DFT results

[r2SCAN+rVV10] TaW3SSe7 [Pm, No. 6], neutral interstitial Se (Se_i), 24-atom supercell, elemental reference states (remark: doubtful: the cells may differ in a second way, such as a distortion that only some of them made, so their differences needn't come from the stated change): E_f = 2.91 eV